Calculated properties

Crystal; Space group; Functional; Theoretical E_g^dir [eV]
LiI·H2O; Amm2; r2SCAN; 4.27
Ca4O5H2; P-3m1; HSE06; 5.97
spinel Y2CdTe4; Fd-3m; HSE06; 0.70
BaPS4; P-1; HSE06; 3.36
PdLi2F4; P21/c; HSE06; 2.68
delafossite copper aluminum oxide; R-3m; r2SCAN+rVV10; 2.81
CdK2SiO4; I-4; HSE06; 4.82
KNaMoO4; C2/m; r2SCAN; 4.83